Computed values

According to scalar-relativistic r2SCAN, an isolated pair of neutral V and Ni atoms (lowest electronic state found) has an energy of the HOMO with the atoms 1.8 Å apart of -3.50 eV and an energy of the HOMO with the atoms 2 Å apart of -3.43 eV.
According to scalar-relativistic r2SCAN, the silicon–cesium neutral-atom pair in isolation (lowest electronic state found) has an energy of the HOMO with the atoms 2 Å apart of -2.96 eV, an energy of the HOMO with the atoms 2.2 Å apart of -2.83 eV, an energy of the HOMO with the atoms 2.4 Å apart of -2.77 eV, an energy of the HOMO with the atoms 2.6 Å apart of -3.01 eV and an energy of the HOMO with the atoms 2.8 Å apart of -3.16 eV.
According to scalar-relativistic r2SCAN, an isolated pair of neutral V and Tl atoms (lowest electronic state found) has an energy of the HOMO with the atoms 0.7 Å apart of -3.81 eV, an energy of the HOMO with the atoms 0.8 Å apart of -2.63 eV, an energy of the HOMO with the atoms 0.9 Å apart of -3.75 eV, an energy of the HOMO with the atoms 1 Å apart of -3.79 eV, an energy of the HOMO with the atoms 1.1 Å apart of -3.93 eV and an energy of the HOMO with the atoms 1.2 Å apart of -4.18 eV.
According to scalar-relativistic r2SCAN, the arsenic–hafnium neutral-atom pair in isolation (lowest electronic state found) has an energy of the HOMO with the atoms 0.35 Å apart of -5.67 eV, an energy of the HOMO with the atoms 0.4 Å apart of -4.77 eV, an energy of the HOMO with the atoms 0.45 Å apart of -4.48 eV, an energy of the HOMO with the atoms 0.5 Å apart of -4.56 eV, an energy of the HOMO with the atoms 0.6 Å apart of -5.20 eV and an energy of the HOMO with the atoms 0.7 Å apart of -5.06 eV.
At the scalar-relativistic r2SCAN level, the lithium–beryllium neutral-atom pair in isolation (lowest electronic state found) shows an energy of the HOMO with the atoms 0.05 Å apart of -9.19 eV, an energy of the HOMO with the atoms 0.07 Å apart of -9.32 eV, an energy of the HOMO with the atoms 0.1 Å apart of -9.42 eV, an energy of the HOMO with the atoms 0.125 Å apart of -8.30 eV, an energy of the HOMO with the atoms 0.15 Å apart of -7.92 eV and an energy of the HOMO with the atoms 0.2 Å apart of -7.32 eV.
According to scalar-relativistic r2SCAN, the potassium–rubidium neutral-atom pair in isolation (lowest electronic state found) has an energy of the HOMO with the atoms 1.2 Å apart of -2.93 eV, an energy of the HOMO with the atoms 1.3 Å apart of -3.26 eV, an energy of the HOMO with the atoms 1.4 Å apart of -3.14 eV, an energy of the HOMO with the atoms 1.5 Å apart of -2.99 eV, an energy of the HOMO with the atoms 1.6 Å apart of -2.91 eV and an energy of the HOMO with the atoms 1.8 Å apart of -2.83 eV.
According to scalar-relativistic r2SCAN, the xenon–rhenium neutral-atom pair in isolation (lowest electronic state found) has an energy of the HOMO with the atoms 0.4 Å apart of -2.75 eV, an energy of the HOMO with the atoms 0.45 Å apart of -5.37 eV, an energy of the HOMO with the atoms 0.5 Å apart of -3.78 eV, an energy of the HOMO with the atoms 0.6 Å apart of -1.35 eV, an energy of the HOMO with the atoms 0.7 Å apart of -3.31 eV and an energy of the HOMO with the atoms 0.8 Å apart of -3.69 eV.
At the scalar-relativistic r2SCAN level, the fluorine–titanium neutral-atom pair in isolation (lowest electronic state found) shows an energy of the HOMO with the atoms 0.9 Å apart of -2.43 eV, an energy of the HOMO with the atoms 1 Å apart of -2.13 eV, an energy of the HOMO with the atoms 1.1 Å apart of -3.62 eV, an energy of the HOMO with the atoms 1.2 Å apart of -3.74 eV, an energy of the HOMO with the atoms 1.3 Å apart of -3.87 eV and an energy of the HOMO with the atoms 1.4 Å apart of -2.54 eV.
According to scalar-relativistic r2SCAN, the sulfur–iodine neutral-atom pair in isolation (lowest electronic state found) has an energy of the HOMO with the atoms 0.6 Å apart of -3.16 eV, an energy of the HOMO with the atoms 0.7 Å apart of -3.82 eV, an energy of the HOMO with the atoms 0.8 Å apart of -3.92 eV, an energy of the HOMO with the atoms 0.9 Å apart of -3.09 eV, an energy of the HOMO with the atoms 1 Å apart of -3.40 eV and an energy of the HOMO with the atoms 1.1 Å apart of -3.49 eV.
At the scalar-relativistic r2SCAN level, an isolated pair of neutral Ba and Hg atoms (lowest electronic state found) shows an energy of the HOMO with the atoms 0.4 Å apart of -4.27 eV, an energy of the HOMO with the atoms 0.45 Å apart of -4.76 eV, an energy of the HOMO with the atoms 0.5 Å apart of -4.41 eV, an energy of the HOMO with the atoms 0.6 Å apart of -4.62 eV, an energy of the HOMO with the atoms 0.7 Å apart of -2.23 eV and an energy of the HOMO with the atoms 0.8 Å apart of -2.86 eV.
At the scalar-relativistic r2SCAN level, the krypton–lutetium neutral-atom pair in isolation (lowest electronic state found) shows an energy of the HOMO with the atoms 3.75 Å apart of -2.57 eV.
At the scalar-relativistic r2SCAN level, an isolated neutral S–S atom pair (lowest electronic state found) shows an energy of the HOMO with the atoms 0.45 Å apart of -7.13 eV, an energy of the HOMO with the atoms 0.5 Å apart of -6.87 eV, an energy of the HOMO with the atoms 0.6 Å apart of -4.94 eV, an energy of the HOMO with the atoms 0.7 Å apart of -3.14 eV, an energy of the HOMO with the atoms 0.8 Å apart of -2.85 eV and an energy of the HOMO with the atoms 0.9 Å apart of -3.28 eV.
According to scalar-relativistic r2SCAN, the rhodium–indium neutral-atom pair in isolation (lowest electronic state found) has an energy of the HOMO with the atoms 0.8 Å apart of -5.57 eV, an energy of the HOMO with the atoms 0.9 Å apart of -5.79 eV, an energy of the HOMO with the atoms 1 Å apart of -5.33 eV, an energy of the HOMO with the atoms 1.1 Å apart of -4.92 eV, an energy of the HOMO with the atoms 1.2 Å apart of -4.39 eV and an energy of the HOMO with the atoms 1.3 Å apart of -4.21 eV.
According to scalar-relativistic r2SCAN, the krypton–strontium neutral-atom pair in isolation (lowest electronic state found) has an energy of the HOMO with the atoms 3.5 Å apart of -3.35 eV, an energy of the HOMO with the atoms 3.75 Å apart of -3.41 eV and an energy of the HOMO with the atoms 4 Å apart of -3.46 eV.
At the scalar-relativistic r2SCAN level, the magnesium–zirconium neutral-atom pair in isolation (lowest electronic state found) shows an energy of the HOMO with the atoms 1.8 Å apart of -3.14 eV, an energy of the HOMO with the atoms 2 Å apart of -3.25 eV, an energy of the HOMO with the atoms 2.2 Å apart of -3.35 eV, an energy of the HOMO with the atoms 2.4 Å apart of -3.55 eV and an energy of the HOMO with the atoms 2.6 Å apart of -3.57 eV.
At the scalar-relativistic r2SCAN level, the oxygen–indium neutral-atom pair in isolation (lowest electronic state found) shows an energy of the HOMO with the atoms 0.5 Å apart of -2.09 eV, an energy of the HOMO with the atoms 0.6 Å apart of -3.25 eV, an energy of the HOMO with the atoms 0.7 Å apart of -1.83 eV, an energy of the HOMO with the atoms 0.8 Å apart of -2.02 eV, an energy of the HOMO with the atoms 0.9 Å apart of -2.12 eV and an energy of the HOMO with the atoms 1 Å apart of -1.92 eV.
According to scalar-relativistic r2SCAN, the beryllium–calcium neutral-atom pair in isolation (lowest electronic state found) has an energy of the HOMO with the atoms 1.3 Å apart of -3.74 eV, an energy of the HOMO with the atoms 1.4 Å apart of -3.75 eV, an energy of the HOMO with the atoms 1.5 Å apart of -3.77 eV, an energy of the HOMO with the atoms 1.6 Å apart of -3.79 eV, an energy of the HOMO with the atoms 1.8 Å apart of -3.60 eV and an energy of the HOMO with the atoms 2 Å apart of -3.08 eV.
At the scalar-relativistic r2SCAN level, the xenon–bismuth neutral-atom pair in isolation (lowest electronic state found) shows an energy of the HOMO with the atoms 0.4 Å apart of -4.80 eV, an energy of the HOMO with the atoms 0.45 Å apart of -3.90 eV, an energy of the HOMO with the atoms 0.5 Å apart of -4.01 eV, an energy of the HOMO with the atoms 0.6 Å apart of -4.55 eV, an energy of the HOMO with the atoms 0.7 Å apart of -2.30 eV and an energy of the HOMO with the atoms 0.8 Å apart of -3.34 eV.
At the scalar-relativistic r2SCAN level, the germanium–iodine neutral-atom pair in isolation (lowest electronic state found) shows an energy of the HOMO with the atoms 1.3 Å apart of -2.77 eV, an energy of the HOMO with the atoms 1.4 Å apart of -2.87 eV, an energy of the HOMO with the atoms 1.5 Å apart of -2.97 eV, an energy of the HOMO with the atoms 1.6 Å apart of -3.08 eV, an energy of the HOMO with the atoms 1.8 Å apart of -3.33 eV and an energy of the HOMO with the atoms 2 Å apart of -3.63 eV.
At the scalar-relativistic r2SCAN level, the niobium–palladium neutral-atom pair in isolation (lowest electronic state found) shows an energy of the HOMO with the atoms 0.7 Å apart of -4.14 eV, an energy of the HOMO with the atoms 0.8 Å apart of -3.45 eV, an energy of the HOMO with the atoms 0.9 Å apart of -3.71 eV, an energy of the HOMO with the atoms 1 Å apart of -4.09 eV, an energy of the HOMO with the atoms 1.1 Å apart of -3.69 eV and an energy of the HOMO with the atoms 1.2 Å apart of -3.55 eV.
According to scalar-relativistic r2SCAN, the silicon–iridium neutral-atom pair in isolation (lowest electronic state found) has an energy of the HOMO with the atoms 0.25 Å apart of -3.43 eV, an energy of the HOMO with the atoms 0.3 Å apart of -4.17 eV, an energy of the HOMO with the atoms 0.35 Å apart of -4.38 eV, an energy of the HOMO with the atoms 0.4 Å apart of -4.21 eV, an energy of the HOMO with the atoms 0.45 Å apart of -4.38 eV and an energy of the HOMO with the atoms 0.5 Å apart of -4.78 eV.
At the scalar-relativistic r2SCAN level, the tin–thallium neutral-atom pair in isolation (lowest electronic state found) shows an energy of the HOMO with the atoms 1.5 Å apart of -5.15 eV, an energy of the HOMO with the atoms 1.6 Å apart of -4.98 eV, an energy of the HOMO with the atoms 1.8 Å apart of -4.71 eV, an energy of the HOMO with the atoms 2 Å apart of -4.48 eV, an energy of the HOMO with the atoms 2.2 Å apart of -4.33 eV and an energy of the HOMO with the atoms 2.4 Å apart of -4.53 eV.
At the scalar-relativistic r2SCAN level, an isolated pair of neutral H and B atoms (lowest electronic state found) shows an energy of the HOMO with the atoms 0.05 Å apart of -6.69 eV, an energy of the HOMO with the atoms 0.07 Å apart of -6.74 eV, an energy of the HOMO with the atoms 0.1 Å apart of -6.77 eV, an energy of the HOMO with the atoms 0.125 Å apart of -6.74 eV, an energy of the HOMO with the atoms 0.15 Å apart of -6.65 eV and an energy of the HOMO with the atoms 0.2 Å apart of -6.31 eV.
According to scalar-relativistic r2SCAN, the hydrogen–bismuth neutral-atom pair in isolation (lowest electronic state found) has an energy of the HOMO with the atoms 0.3 Å apart of -5.51 eV, an energy of the HOMO with the atoms 0.35 Å apart of -5.59 eV, an energy of the HOMO with the atoms 0.4 Å apart of -5.63 eV, an energy of the HOMO with the atoms 0.45 Å apart of -5.65 eV, an energy of the HOMO with the atoms 0.5 Å apart of -5.65 eV and an energy of the HOMO with the atoms 0.6 Å apart of -5.70 eV.
According to scalar-relativistic r2SCAN, the hydrogen–neon neutral-atom pair in isolation (lowest electronic state found) has an energy of the HOMO with the atoms 0.6 Å apart of -3.07 eV, an energy of the HOMO with the atoms 0.7 Å apart of -3.14 eV, an energy of the HOMO with the atoms 0.8 Å apart of -3.26 eV, an energy of the HOMO with the atoms 0.9 Å apart of -3.50 eV, an energy of the HOMO with the atoms 1 Å apart of -3.90 eV and an energy of the HOMO with the atoms 1.1 Å apart of -4.44 eV.
At the scalar-relativistic r2SCAN level, the rubidium–bismuth neutral-atom pair in isolation (lowest electronic state found) shows an energy of the HOMO with the atoms 0.35 Å apart of -4.24 eV, an energy of the HOMO with the atoms 0.4 Å apart of -2.48 eV, an energy of the HOMO with the atoms 0.45 Å apart of -3.24 eV, an energy of the HOMO with the atoms 0.5 Å apart of -3.98 eV, an energy of the HOMO with the atoms 0.6 Å apart of -3.79 eV and an energy of the HOMO with the atoms 0.7 Å apart of -3.94 eV.
According to scalar-relativistic r2SCAN, the tantalum–tungsten neutral-atom pair in isolation (lowest electronic state found) has an energy of the HOMO with the atoms 1.6 Å apart of -4.11 eV, an energy of the HOMO with the atoms 1.8 Å apart of -4.26 eV and an energy of the HOMO with the atoms 2 Å apart of -3.82 eV.
According to scalar-relativistic r2SCAN, the boron–mercury neutral-atom pair in isolation (lowest electronic state found) has an energy of the HOMO with the atoms 0.5 Å apart of -4.77 eV, an energy of the HOMO with the atoms 0.6 Å apart of -5.26 eV, an energy of the HOMO with the atoms 0.7 Å apart of -4.41 eV, an energy of the HOMO with the atoms 0.8 Å apart of -4.33 eV, an energy of the HOMO with the atoms 0.9 Å apart of -4.37 eV and an energy of the HOMO with the atoms 1 Å apart of -4.46 eV.
At the scalar-relativistic r2SCAN level, the gallium–tungsten neutral-atom pair in isolation (lowest electronic state found) shows an energy of the HOMO with the atoms 1.4 Å apart of -4.99 eV, an energy of the HOMO with the atoms 1.5 Å apart of -4.64 eV, an energy of the HOMO with the atoms 1.6 Å apart of -4.36 eV, an energy of the HOMO with the atoms 1.8 Å apart of -4.55 eV, an energy of the HOMO with the atoms 2 Å apart of -4.09 eV and an energy of the HOMO with the atoms 2.2 Å apart of -3.76 eV.
At the scalar-relativistic r2SCAN level, the manganese–zinc neutral-atom pair in isolation (lowest electronic state found) shows an energy of the HOMO with the atoms 1.2 Å apart of -3.81 eV, an energy of the HOMO with the atoms 1.3 Å apart of -3.78 eV, an energy of the HOMO with the atoms 1.4 Å apart of -3.54 eV, an energy of the HOMO with the atoms 1.5 Å apart of -3.40 eV, an energy of the HOMO with the atoms 1.6 Å apart of -4.10 eV and an energy of the HOMO with the atoms 1.8 Å apart of -3.78 eV.
At the scalar-relativistic r2SCAN level, the molybdenum–antimony neutral-atom pair in isolation (lowest electronic state found) shows an energy of the HOMO with the atoms 1.4 Å apart of -3.76 eV, an energy of the HOMO with the atoms 1.5 Å apart of -3.62 eV, an energy of the HOMO with the atoms 1.6 Å apart of -3.61 eV, an energy of the HOMO with the atoms 1.8 Å apart of -4.47 eV, an energy of the HOMO with the atoms 2 Å apart of -5.00 eV and an energy of the HOMO with the atoms 2.2 Å apart of -5.19 eV.
At the scalar-relativistic r2SCAN level, an isolated pair of neutral I and Cs atoms (lowest electronic state found) shows an energy of the HOMO with the atoms 0.8 Å apart of -3.91 eV, an energy of the HOMO with the atoms 0.9 Å apart of -3.29 eV, an energy of the HOMO with the atoms 1 Å apart of -3.05 eV, an energy of the HOMO with the atoms 1.1 Å apart of -2.33 eV, an energy of the HOMO with the atoms 1.2 Å apart of -2.29 eV and an energy of the HOMO with the atoms 1.3 Å apart of -2.07 eV.